{"compound": "Fe2PtNi9", "space_group": "No. 123", "method": "DFT (PBE)", "magnetization M [μB/atom]": 0.97}
{"compound": "TiVO4", "space_group": "No. 65", "system": "under biaxial strain of +1.6% in the (100) plane", "method": "DFT (PBE)", "magnetization M [μB/atom]": 0.17}
{"compound": "WTaSe2Te2", "system": "sheet", "method": "RPBE", "remark": "doubtful", "E_vac − EF [eV]": 4.48}
{"compound": "Li2MgPb", "space_group": "No. 194", "method": "DFT (PBEsol)", "density ρ [g/cc]": 4.603, "mean nearest-neighbour distance [angstrom]": 2.836, "unit-cell parameter a [angstrom]": 4.862, "lattice parameter c [angstrom]": 8.648, "mean distance between the lithium site and the 11 closest atoms [angstrom]": 3.108}